| Formula | Space group | Functional | Shear modulus [GPa] | Young's modulus [GPa] |
|---|---|---|---|---|
| BaRuGe3 | I4mm | r2SCAN meta-GGA | 30 | 79 |
| Rb₂InAlSn₄ intermetallic | #4 | r2SCAN meta-GGA | 26 | 63 |